First-principles data

N1 V1 (P-6m2, No. 187), W dissolved, rich limits set by the pure elements or spontaneous vacancies, ignoring other compounds; DFT-r2SCAN (remark: this method missed its lab check); equilibrium activation energy for diffusion by the V vacancy mechanism, relative to its most stable site (V-rich limit): 7.97 eV; activation energy for V-vacancy-mediated diffusion at equilibrium under N-rich conditions, referenced to the most stable site: 5.26 eV